Calculated properties

Task: estimate the transition-state theory on r2SCAN+rVV10 (no better than guessing on published processes) result for the initial uptake of (tert-butylimido)tris(dimethylamido)tantalum with no inhibitor on bare Ru(0001) surface relative to amorphous SiO2 with 4.1 OH nm⁻² (precursor supplied at 10 Pa) (remark: this method missed its lab check on sticking probabilities; first steps on ideal surfaces, not a film's selectivity; one patch of a glass that a learned potential made; the slab has a lower form; this approach missed its lab check on selectivity; uptake on Ru(0001) may be too high).
Answer: log10 of the uptake rate ratio of Ru(0001) to SiO2 at 150 °C 0.0, log10 of the uptake rate ratio of Ru(0001) to SiO2 at 250 °C 0.0 and log10 of the uptake rate ratio of Ru(0001) to SiO2 at 350 °C 0.1